We ran PBE+D3(BJ) on lithium metaarsenite in No. 156 and found that its volume per atom is 13.0 A^3/atom.
We ran PBE+D3(BJ) on Ta2W2SSe7 in P3m1 and found that its ρ_calc is 8.982 g/cm^3, its average nearest-neighbor distance is 2.543 Å, its unit cell dimension a is 3.334 Å, its lattice parameter c is 25.24 Å and its average Ta-site bond length (6 nearest neighbors) is 2.576 Å.
We ran DFT-LDA on Ge2ZrTiO6 in Fm-3m and found that its electron effective mass is 0.27 m₀.
We ran rVV10 on AlBNP in No. 156 and found that its volume per atom is 12.7 A^3/atom.
We ran DFT-LDA on alpha-molybdenum disilicide and found that its minimum optical phonon frequency ω_min at the Γ point (imaginary modes negative) is 279.7 1/cm.
We ran DFT (PBE) on BaCu2PBr in No. 107 (under biaxial strain of +1% in the (001) plane) and found that its strain energy per atom is 1.145 meV atom⁻¹ and its mean in-plane stress (negative in compression) is 0.840 GPa.
When Cs2CuSbF6 in No. 123 (at 10 GPa) is calculated with AM05, the volume per atom is 16.0 A^3/atom.
We ran DFT (PBEsol) on AlBN2 in No. 156 (under biaxial strain of +1% in the (0001) plane) and found that its calculated lowest direct bandgap is 4.889 eV.
When ordered GaSe0.875S0.125 in No. 8 (+0.75% shear deformation between [100] and [010]) is calculated with HSE06@PBE, the calculated lowest direct bandgap is 1.574 eV.
When Ag2HgBi in No. 216 is calculated with PBE+D3(BJ), the minimum optical phonon frequency ω_min at the Γ point (imaginary modes negative) is 57.31 1/cm.
We ran DFT (PBE) on ZnIn2SnO6 in P-6m2 and found that its volume per atom is 13.3 A^3/atom.
When VGa3 in No. 223 (at 10 GPa) is calculated with rSCAN (remark: not the ground state), the magnetic moment per atom is 0.66 Bohr magnetons per atom.
We ran DFT (PBEsol) on magnesium oxide in No. 225 (+3% biaxial strain in (001), no Poisson relaxation) and found that its electron effective mass is 0.32 m₀.
When Al6Se5S in No. 8 is calculated with PBE+D3(BJ), the hole eff. mass (directional harmonic avg.) is 0.455 m₀.
We ran SevenNet-0 (machine-learned potential) on GdPtBi in No. 131 and found that its minimum optical phonon frequency ω_min at the Γ point (imaginary modes negative) is 49.88 1/cm.
When wurtzite Si0.5Ge0.5 is calculated with DFT (PBE), the calculated lowest direct bandgap is 0.369 eV.
We ran rVV10 on Ti4Ta3VC8 in No. 12 (uniaxial [001] strain of -1.2%) (remark: doubtful: the average over energy may be far from the value at the Fermi level itself, and can even change the other way) and found that its DOS within ~0.4 eV of E_F is 0.346 states/eV per atom.
When ordered WTiS0.5Se3.5 in No. 6 is calculated with DFT-LDA, the ΔH_f is -0.88 eV atom⁻¹.
When CoNbSi2 in No. 47 (at the lattice parameters of CoVSi2) is calculated with DFT (PBE), the magnetic moment per atom is 0.00 Bohr magnetons per atom.
We ran DFT (PBE) on PbInO3 in Pm-3m (remark: doubtful: it includes the strain energy of another functional's geometry) and found that its ΔH_f is -0.85 eV atom⁻¹.
When ZrNbCN in P4mm is calculated with MACE-MPA-0 (machine-learned potential), the volume per atom is 11.9 A^3/atom.
We ran GFN1-xTB (tight binding) on diamond-cubic germanium in No. 227 and found that its empirical-model Hv is 5.034 GPa, its polycrystalline longitudinal sound velocity is 4.799 km s⁻¹, its polycrystalline shear wave velocity is 2.596 km s⁻¹ and its θ_D^el is 297.5 K. Experiment gives it a Vickers hardness of 780 kgf/mm² (diamond), a longitudinal speed of sound of 5400 m/s (low frequency), a transverse speed of sound of 3.2 km/s (cubic) and a Debye temperature of 374 K (diamond, 300 K).
We ran SevenNet-0 (machine-learned potential) on RuCo3Si4 in No. 146 (ε = +1% along [1-100], all other strain components zero) and found that its strain energy per atom is 1.020 meV atom⁻¹ and its uniaxial stress (tension positive) is 2.797 GPa.
When ordered Na0.5Li0.5AuGe in No. 44 (under biaxial strain of +1.6% in the (100) plane) is calculated with DFT (r2SCAN), the unit cell dimension a is 4.242 Å, the cell length b is 7.042 Å, the lattice parameter c is 7.717 Å, the ρ_calc is 8.198 g/cm^3, the average nearest-neighbor distance is 2.685 Å and the shortest Li nearest-neighbour distance is 2.984 Å.